rock-salt scandium monoselenide; r2SCAN; lattice constant a 5.470 Å [experimental value: a = 5.398 Å (NaCl type, 298 K)]
B4 Mo1 Y1 in No. 55, indium substituting for boron (In_B) (site 3 of 4), 1 in 32; r2SCAN; lattice constant a 6.121 Å; cell parameter along the b axis 11.80 Å; unit-cell edge length c 3.646 Å; average bond length at the dopant site (3 nearest neighbors) 2.135 Å; volume change per atom 3.693 %
In1 Pd1 in No. 221, iron substituting for palladium (Fe_Pd), 25% Fe; PBEsol; lattice constant a 3.223 Å; average bond length at the dopant site (8 nearest neighbors) 2.791 Å; volume change per atom -2.248 %
SnGe9Si6 in R3m; r2SCAN; lattice constant a 3.988 Å; unit-cell edge length c 78.15 Å
C1 N1 Zr6 in No. 163, boron substituting for nitrogen (B_N), 1 in 4; r2SCAN; lattice constant a 5.731 Å; unit-cell edge length c 10.65 Å; average bond length at the dopant site (6 nearest neighbors) 2.373 Å; volume change per atom 1.185 %
Sr4RhAg in C2/c; r2SCAN; lattice constant a 9.975 Å; cell parameter along the b axis 14.60 Å; unit-cell edge length c 7.003 Å; mass per unit volume 4.386 g/cm³; average distance from each atom to its closest neighbor 3.149 Å; conventional-cell β 123.5 °
Ag7 Pd2 in No. 189; r2SCAN; lattice constant a 7.868 Å; unit-cell edge length c 2.831 Å
Al11 Fe1 La1 in No. 2; r2SCAN; lattice constant a 5.157 Å; cell parameter along the b axis 6.797 Å; unit-cell edge length c 7.162 Å
H2Cu3O2F4 in P21/c, N substituting for O, 1 in 8; r2SCAN (remark: not the ground state); lattice constant a 5.488 Å; cell parameter along the b axis 4.810 Å; unit-cell edge length c 9.812 Å; mean nearest-neighbor distance d_NN of the dopant site 1.025 Å; volume change per atom -0.238 %
Br5 Cl1 Ir1 Rb2 in No. 107; r2SCAN; lattice constant a 7.325 Å; unit-cell edge length c 10.42 Å; mass per unit volume 4.741 g/cm³; average distance from each atom to its closest neighbor 2.717 Å; average bond length from Rb to its 12 closest atoms 3.673 Å
Ge1 S4 Se6 Sn4 in No. 156, indium substituting for tin (In_Sn) (site 2 of 4), 1 in 12; r2SCAN+D3(BJ); lattice constant a 3.707 Å; unit-cell edge length c 30.57 Å; average bond length at the dopant site (6 nearest neighbors) 2.717 Å; volume change per atom -0.028 %
S3 Sc2 Zr1 in No. 194; r2SCAN; lattice constant a 3.601 Å; unit-cell edge length c 18.96 Å
InB4N4P in R3m, As substituting for P, 14.3% As; r2SCAN; lattice constant a 2.883 Å; unit-cell edge length c 36.84 Å; average bond length at the dopant site (4 nearest neighbors) 1.953 Å; volume change per atom 0.622 %
Mo1 Se3 Te1 W1 in No. 25; r2SCAN+D3(BJ); lattice constant a 3.359 Å; cell parameter along the b axis 13.39 Å; unit-cell edge length c 5.810 Å
Cs2TlRhCl6 in Fm-3m; r2SCAN; lattice constant a 10.70 Å
Pt2 S1 Se5 Ta1 in No. 156; r2SCAN+D3(BJ); lattice constant a 3.614 Å; unit-cell edge length c 17.07 Å
As1 Ba1 P1 Ru2 in No. 107; r2SCAN; lattice constant a 4.089 Å; unit-cell edge length c 12.37 Å
Pb3 Sb1 Zr5 in No. 193, indium substituting for lead (In_Pb), 1 in 12; r2SCAN; lattice constant a 8.902 Å; unit-cell edge length c 6.053 Å; average bond length at the dopant site (9 nearest neighbors) 3.105 Å; volume change per atom -0.148 %
Ba2 Hf1 Nb1 O6 in No. 139, fluorine substituting for oxygen (F_O), 1 in 18; r2SCAN; lattice constant a 5.876 Å; unit-cell edge length c 8.279 Å; average bond length at the dopant site (2 nearest neighbors) 2.191 Å; volume change per atom 0.887 %
N1 Nb1 Ta1 in No. 164, tungsten substituting for niobium (W_Nb), 1 in 8; r2SCAN; lattice constant a 3.093 Å; unit-cell edge length c 9.711 Å; average bond length at the dopant site (3 nearest neighbors) 2.155 Å; volume change per atom -0.782 %
Al2 Mo5 Ru1 in No. 115; r2SCAN; lattice constant a 4.914 Å; unit-cell edge length c 4.939 Å
Cr3Si-type Nb3Si, palladium substituting for niobium (Pd_Nb), 1 in 24; r2SCAN; lattice constant a 5.088 Å; average bond length at the dopant site (14 nearest neighbors) 2.976 Å; volume change per atom -0.583 %
Fe2 O14 P4 Pb1 in No. 2, fluorine substituting for oxygen (F_O) (site 1 of 7), 1 in 28; PBEsol (remark: not the ground state); lattice constant a 4.836 Å; cell parameter along the b axis 7.194 Å; unit-cell edge length c 7.978 Å; mean nearest-neighbor distance d_NN of the dopant site 1.566 Å; volume change per atom 1.968 %
ZnMnSiO5 in P-1; r2SCAN (remark: not the ground state); lattice constant a 5.117 Å; cell parameter along the b axis 5.298 Å; unit-cell edge length c 6.936 Å